[DFT (r2SCAN)] SnPd3Ni3Sr2 (P1, No. 1): transverse speed of sound in a polycrystal = 1.902 km/s, elastic Debye temperature = 240.9 K
[DFT (r2SCAN)] MgY2ScC (P4/mmm), Hf substituting for Sc, 1 in 6: density of states within about 0.4 eV of the Fermi level = 0.774 states/eV per atom
[hybrid DFT (HSE06)] Hf3Ti2In3 (P63/mcm), (11-20) surface, 8.2 Å film: work function = 4.53 eV
[r2SCAN+D3(BJ)] AuSr4N2I (R-3m, No. 166), neutral vacant gold site (Va_Au), periodic cell with 32 atoms: net spin moment of the cell = 1 μB, largest spin moment on one atom = 0.043 μB
[WC] Ga4NPAs2 (P-4m2, No. 115), germanium-for-arsenic substitution (Ge_As), 1 out of 8: calculated gap between filled and empty levels = 0.000 eV
[EAM (force field)] NiFe3 (Immm, No. 71): volume = 11.2 Å³/atom
[vdW-DF-cx] Ti3S5Te (P31m): density of states within about 0.4 eV of the Fermi level = 0.326 states/eV per atom
[r2SCAN+D3(BJ)] Bi2Al4O9 (Pbam), Hg substituting for Al (6-fold site), 1 in 8 (remark: doubtful): net spin moment of the cell = 0.500 μB, largest spin moment on one atom = 0.131 μB
[DFT (r2SCAN)] Ge2Si5C5Sn2 (R3m, No. 160), neutral germanium on the tin site (Ge_Sn) (site 1 of 2), supercell size: 42 atoms, reference: pure elements: formation energy = -0.78 eV
[EAM (force field)] Cu9Ag (Cmmm, No. 65), (100) slab, 7.3 Å thick film: surface energy = 1.26 J/m2
[DFT (r2SCAN)] Co4Nb2V5Hf (I4/mmm, No. 139) (remark: doubtful): density of states within about 0.4 eV of the Fermi level = 0.732 states/eV per atom, spin polarisation near the Fermi level = 25.36 %, largest spin moment on one atom = 1.600 μB
[DFT (PBEsol)] Zn2Ca3Ge4 (C2/m, No. 12), (010) slab, 6.3 Å thick film: surface energy = 0.96 J/m2
[hybrid DFT (HSE06)] Ga4CuY5 (P4/mmm, No. 123), (110) slab, 4.9 Å thick film (remark: doubtful: it includes the strain energy of another functional's geometry): surface energy = 1.06 J/m2
[PET-OMAD-S (machine-learned potential)] BeCu (Pm-3m): formation energy = -0.13 eV/atom
[HSE06+D3(BJ)] Pt2SSe2Te (Pm, No. 6): density of states within about 0.4 eV of the Fermi level = 0.186 states/eV per atom
[optPBE-vdW] BaTiO3 (C2/m), (100) surface, 12.9 Å film (remark: doubtful: it includes the strain energy of another functional's geometry): surface energy = 0.43 J/m2
[TM] PtHf10Sb5 (C2, No. 5), neutral hydrogen in an interstitial position (H_i), supercell size: 32 atoms, reference: pure elements (remark: doubtful: it includes the strain energy of another functional's geometry): formation energy = -0.80 eV
[DFT (PBEsol)] HgCdTe2 (Pnma, No. 62): volume = 40.2 Å³/atom
[hybrid DFT (HSE06)] KB3S5 (P1, No. 1): calculated widest gap near the Fermi level = 3.623 eV, calculated gap between filled and empty levels = 3.623 eV
[optB88-vdW] PdIrTi6 (Pm-3, No. 200), copper-for-iridium substitution (Cu_Ir), 1 out of 4 (remark: doubtful: it includes the strain energy of another functional's geometry): substitution energy = 2.03 eV
[PET-OMat-S (machine-learned potential)] Ni3InN (Pm-3m), Cd substituting for In, 1 in 8: substitution energy = -0.08 eV
[MACE-MPA-0+D3(BJ) (machine-learned potential)] Zn3Hg2Se4Te (R3m, No. 160): shear modulus (Hill average) = 15.34 GPa, Young's modulus (Hill average) = 41.91 GPa, elastic constant C11 = 76.78 GPa, elastic constant C12 = 39.37 GPa, elastic constant C13 = 35.62 GPa, elastic constant C33 = 96.03 GPa
[hybrid DFT (HSE06)] Sc3O (P6322, No. 182), (11-20) slab, 13.9 Å thick film: work function = 2.91 eV
[hybrid DFT (HSE06)] Sn2Ag2Ba (I4/mmm, No. 139), (100) slab, 4.8 Å thick film: calculated band gap = 0.00 eV